First-principles data

* Hg1 Pb5 S3 Te3 [P3m1]: PET-MAD-S 1.6 (machine-learned potential) lowest zone-centre optic mode frequency (negative when imaginary) -29.85 1/cm
* Hf2 S8 Ti1 Zr1 [P-42m]: LDA lowest zone-centre optic mode frequency (negative when imaginary) -33.91 1/cm
* L12 TiAl3 [Pm-3m]: MACE-MPA-0 (machine-learned potential) lowest zone-centre optic mode frequency (negative when imaginary) 230.3 1/cm
* C5 Pb1 Si4 [I-4]: PET-OMat-S (machine-learned potential) lowest zone-centre optic mode frequency (negative when imaginary) 180.6 1/cm
* Re1 Si1 Ti1 [P-62m], +3% uniaxial strain along [0001], other dimensions held: PBE lowest zone-centre optic mode frequency (negative when imaginary) 137.7 1/cm
* Mo2 Se9 W1 [P-3m1]: PET-MAD-S 1.6 (machine-learned potential) lowest zone-centre optic mode frequency (negative when imaginary) -61.41 1/cm
* Cd1 Hg1 Mg1 Se3 [P3m1]: PBEsol+D3(BJ) lowest zone-centre optic mode frequency (negative when imaginary) 19.86 1/cm
* Cl1 Cs1 I1 K1 [R3m], +2.25% shear strain between [1-100] and [0001]: PBE lowest zone-centre optic mode frequency (negative when imaginary) 46.31 1/cm, direction-averaged optical dielectric constant 2.598, n∞ (orientational average) 1.612
* moly disulfide, isolated sheet, +1.6% uniaxial strain in its plane, at right angles to a shortest lattice vector: r²SCAN lowest zone-centre optic mode frequency (negative when imaginary) 277.1 1/cm
* LiPtCd2 [Fm-3m], on the lattice of LiPtIn2: PBE lowest zone-centre optic mode frequency (negative when imaginary) 105.6 1/cm
* 2H-CuAlO2 [P63/mmc]: MACE-MPA-0 (machine-learned potential) lowest zone-centre optic mode frequency (negative when imaginary) 74.26 1/cm
* Al1 Cu1 Se4 Si1 [I-4], -3% biaxial strain in the (001) plane: PBE lowest zone-centre optic mode frequency (negative when imaginary) 74.59 1/cm
* Al2 O6 Sn1 Zn1 [P-3m1], +2% biaxial strain in the (0001) plane, other dimensions held: PBE+D3(BJ) lowest zone-centre optic mode frequency (negative when imaginary) 41.54 1/cm
* C5 Si2 Sn1 [P3m1]: PET-OMat-S (machine-learned potential) lowest zone-centre optic mode frequency (negative when imaginary) 76.10 1/cm
* α-potassium acid fluoride, +1.5% uniaxial strain along [100]: PBE lowest zone-centre optic mode frequency (negative when imaginary) 101.2 1/cm, direction-averaged optical dielectric constant 1.870, n∞ (orientational average) 1.367 [lab value: unstrained KHF2 (I4/mcm): refractive index 1.352 (at 589 nm, middle principal value)]
* Co3 Ge1 Ir1 Si3 [R3], at 2.5 GPa: PBE lowest zone-centre optic mode frequency (negative when imaginary) 129.9 1/cm
* ordered Mg0.5Zn0.5O [R-3m], +2% uniaxial strain along [1-100]: rigid-ion Morse (force field) lowest zone-centre optic mode frequency (negative when imaginary) 178.6 1/cm
* Ga1 In1 Se3 [P6_3/mmc]: SevenNet-0 (machine-learned potential) lowest zone-centre optic mode frequency (negative when imaginary) -79.63 1/cm
* β-H2CdO2, -2.4% biaxial strain in the (0001) plane, other dimensions held: PET-OMAD-S+D3(BJ) (machine-learned potential) lowest zone-centre optic mode frequency (negative when imaginary) 262.8 1/cm
* Ca1 Hf2 O6 Pb1 [P4/mmm]: PBE lowest zone-centre optic mode frequency (negative when imaginary) -189.9 1/cm
* BaBiS2F [P4/nmm], on the lattice of SrBiS2F: PBE+D3(BJ) lowest zone-centre optic mode frequency (negative when imaginary) 24.94 1/cm
* ordered GaSe0.5S0.5 [P-6m2], -1.5% biaxial strain in the (0001) plane: LDA lowest zone-centre optic mode frequency (negative when imaginary) 23.39 1/cm
* ordered NbS1.5Se0.5 [P3m1]: GFN1-xTB (tight binding) (remark: doubtful: it relaxed to a cell whose proportions differ from the given one's by over 8%) lowest zone-centre optic mode frequency (negative when imaginary) -47.03 1/cm
* cupric telluride, isolated sheet, +1.5% biaxial strain in its plane: PBEsol lowest zone-centre optic mode frequency (negative when imaginary) 71.33 1/cm